With HSE06 with spin-orbit coupling, we obtain for InSiS3 [P-31m] an offset of the lowest direct bandgap above the fundamental bandgap (HSE06 hybrid functional with spin–orbit interaction) of 0.82 eV and a spin–orbit lowering of the HSE06 gap E<sub>g</sub> of 0.00 eV.